Nb3Mo2Ru (space group Cmmm) by r2SCAN => spectral bandwidth of optical hyperbolicity 0.00 eV, chroma 4, L* value 83, a* (+ red, − green) 1, CIELAB yellow-blue coordinate b* 4, minimum plasma energy over polarizations 5.25 eV
Ca3SbN(211) (space group Pm-3m) by r2SCAN => surface energy 1.1 J/m2
K3Cu3Nb2Se8 (space group C2/c) by r2SCAN+rVV10 => shear elastic modulus 11 GPa, tensile modulus 28 GPa
ScPt6Sn (space group P4/mmm) by r2SCAN => bulk modulus K 219 GPa
Sc5Si2Se2 (space group Cmce) by r2SCAN => maximum local magnetic moment 0.38 μB, Js 0.15 T, unsigned degree of spin polarisation at EF 15 %, ferromagnetic stabilization energy relative to the lowest competing magnetic order 8 meV per magnetic atom
SbS (space group C2/m) by optB86b-vdW => mass per unit volume 4.88 g/cm³, E_hull (compound itself excluded from the hull) 114 meV atom⁻¹, electronic density of states at the Fermi level N(EF) 0.13 per eV per atom
CuGa2AsS2 (space group I-4m2) by ensemble Monte Carlo (on r2SCAN's valleys corrected by HSE06) => 600 K electron velocity roll-off from the peak field Ep to 2E_p 26 %, peak electron drift velocity at 600 K 1.102 10⁷ cm/s, field E at which electron vd reaches 90% of v_max at 600 K 20 kV/cm, electron mobility parallel to the electric field at 600 K (Monte Carlo) 660 cm² V⁻¹ s⁻¹, field strength at which the electron velocity peaks at 600 K 28 kV/cm, average electron energy at 100 kV/cm and 600 K 0.612 eV
perovskite CaRhO3 (space group Pnma), (100) surface by r2SCAN => surface energy 1.5 J/m2